First-principles data

Q: What does ωB97M-V//r2SCAN+rVV10 give for the reaction O-H* + Ru(tmm)(CO)3 → O-Ru(CO)3(tmm·H)* (Ru(tmm)(CO)3 = tricarbonyl(trimethylenemethane)ruthenium) at a full inhibitor layer of butylphosphonic acid (bound by BuPO3H2 + OH* → PC4H10O3* + H2O; 4.5 per nm²) on hydroxylated monoclinic ZrO₂ (1̄11) surface with a bridging OH density of 4.5 nm⁻² (slab cell with a surface area of 1.33 nm²) (remark: not checked against measurements; a structure isn't fully relaxed; from a constrained structure, not a true saddle; other bonds change too; the reference layer relaxed to a lower form)?
A: The transition-state energy (relative to the separated reactants) is 6.90 eV, the activation barrier (from the adsorbed state) is 7.59 eV and the shift of the transition-state energy by the inhibitor (inhibited less uninhibited surface, each at its best site) is 6.46 eV.

Task: estimate the ωB97M-V//r2SCAN+rVV10 result for the reaction Ge2H6(g) → GeH3* + GeH3* (dissociative adsorption; GeH3 goes to the Ge atom and GeH3 to the Si atom) at the two atoms of one dimer (bare Si and bare Ge) on H-passivated Si₀.₇₅Ge₀.₂₅(001)-2×1, except at the reaction site, pseudomorphic to Si with −1.0% in-plane strain (lateral cell area of 2.36 nm²) (remark: not checked against measurements; one random arrangement of the alloy; other bonds change too; the product isn't quite the equation's).
Answer: reaction energy (from the separated reactants to the product) -1.18 eV

Q: What does transition-state theory on optB88-vdW//r2SCAN+rVV10 give for the reaction Ru(tmm)(CO)3 → Ru(tmm)(CO)2* + CO (Ru(tmm)(CO)3 = tricarbonyl(trimethylenemethane)ruthenium) at a full inhibitor layer of butanethiol (bound by BuSH + OH* → C4H9S* + H2O; 3.8 per nm²), less one molecule per cell, on disordered RuO2 layer on Ru(0001), with 3.8 OH per nm² (a model of ruthenium's native oxide) (1.57 nm² cell, gas at 10 Pa) (remark: not checked against measurements; a spectator ligand has slipped on or left its metal; an unconfirmed saddle; its electronic state is in doubt; one patch of a glass that a learned potential made; the reference layer relaxed to a lower form; with estimated vibrations)?
A: The log10 of the rate constant of the reaction from the adsorbed state in s⁻¹ (250 °C) is -12.1.

Task: estimate the detailed balance with unit sticking on rev-vdW-DF2 result for cyclo[CH(CH2CH3)CH2CH2CH2CH2] adsorbed on Rh(111) (remark: this method missed its lab check on binding energies).
Answer: log10 of the desorption rate constant in s⁻¹ (200 °C) 7.4, log10 of the desorption rate constant in s⁻¹ (300 °C) 9.0 and log10 of the desorption rate constant in s⁻¹ (400 °C) 10.2

Q: What does ωB97X-D3(BJ) give for gaseous Al(NEtMe)2 (name: bis(ethylmethylamido)aluminium)?
A: The Al-N distance (center to ligand) is 1.794 Å and the N-Al-N angle is 121 degrees.

Q: What does PBE0-D3(BJ)//ωB97X-D3(BJ) give for gaseous V(NEtMe)2 (name: bis(ethylmethylamido)vanadium) (remark: not checked against measurements)?
A: The vertical ionization energy is 6.34 eV, the adiabatic ionization energy is 5.63 eV, the adiabatic electron affinity is 0.38 eV and the anion vertical detachment energy is 0.65 eV.

Task: estimate the ωB97M-V//ωB97X-D3(BJ) result for the gas-phase dissociation MoCp2Cl⁻ → MoCpCl + Cp⁻ (remark: not checked against measurements).
Answer: dissociation energy at 0 K 2.87 eV

Task: estimate the HSE06 on r2SCAN geometries result for the coherent twin boundary on (111) in cubic ZnTe [F4̄3m, no. 216] (twin related by rotation about the plane normal, not by reflection) (remark: not checked against measurements).
Answer: fault energy 8.6 mJ/m²

Q: What does CCSD(T)//PBE0-D3(BJ) give for the gas-phase reaction SeMe(OH) → SeMe + OH (remark: not checked against measurements)?
A: The bond dissociation enthalpy at 298 K is 263.0 kJ/mol.

Task: estimate the r2SCAN-D4//ωB97X-D3(BJ) result for the gas-phase dissociation Hf(NMe2)3(OMe) → Hf(NMe2)2(OMe) + NMe2 (remark: not checked against measurements).
Answer: bond dissociation energy at 0 K 3.81 eV

Q: What does r2SCAN+rVV10 give for Mg-Ta codoped zincblende AlN with 4.17% and 2.08% of the cations replaced, respectively (stress-free, Al₄₅Mg₂TaN₄₈ SQS supercell, one configuration) (remark: not checked against measurements)?
A: The energy relative to the wurtzite phase is 62.6 meV per formula unit.

Task: estimate the r²SCAN result for an O atom (bonded to 2 In and 2 Zn; 2.70 Å from the defect) at interstitial H (charge -1; as H on metal; nearest metals Zn at 1.7 Å, In at 1.8 Å, Zn at 2.6 Å, Ga at 3.2 Å and Zn at 3.2 Å) in amorphous indium gallium zinc oxide with an atomic ratio of In:Ga:Zn = 1:1:4 (remark: not checked against measurements; a learned potential made the glass; usually not the lowest form at this charge; without the cell's charged background, about 0.2 eV higher per unit of positive charge; with the core hole its sign may differ).
Answer: initial-state O 1s binding-energy shift (relative to its element's mean in the defect-free film) -0.22 eV and initial-state O 1s binding-energy shift (relative to the same atom without the defect) 0.00 eV